Computed values

GGA-PBE run on Ti2Ru3Al3 (P-4m2, no. 115) finished: density of states N(E) averaged over approximately EF ± 0.4 eV = 0.611 states/eV per atom
GGA-PBE run on B2 IrGa(110) surface, film thickness 4.3 Å finished: avg. NN distance rNN = 2.657 Å, film thickness measured between the outermost atomic centers = 2.380 Å, shortest nearest-neighbor distance = 2.657 Å